Calculated properties

[DFT-HSE06] orthorhombic Y6Rh2Al5InGe4 [Amm2] (remark: doubtful: it includes the strain energy of another functional's geometry): E_mix (ref. Y3RhAl3Ge2 and Y3RhIn3Ge2, both P-62m) = 1.550 meV/atom